{"formula": "bare (010) surface of NiSi (space group Pnma, b < a and b < c)", "case": "surface Ni atom (bonded to 6 Si, and to Co of the adsorbate; 1.4 Å below the adsorbate-free surface's top heavy atom) beside intact adsorbed CoCp(CO)2, coverage 0.89 per nm²", "xc": "r²SCAN+rVV10", "remark": "the thin slab distorts; the surface is metastable, as it has a lower form; partly dissociated, with a bond stretched by over 18%; a bond of the surface opens", "shortest Ni–Si bond [Å]": 2.29, "maximum Ni–Si bond length [Å]": 2.46, "substrate–adsorbate bond distance d(Ni–Co) [Å]": 2.70}